DFT results

| Compound | Space group | Case | Theory | Calculated width of the largest electronic gap close to E_F [eV] | Calculated energy gap between occupied and unoccupied states [eV] |
|---|---|---|---|---|---|
| orthorhombic Ba5P4 (barium phosphide) | #64 | tellurium incorporated on the phosphorus sublattice (next to 1 P), 1/16 substitution | vdW-DF3-opt2 | 0.915 | 0.000 |
| monoclinic Li2YBiTe4 (lithium yttrium bismuth telluride) | #10 | - | TPSSh | 1.836 | 1.836 |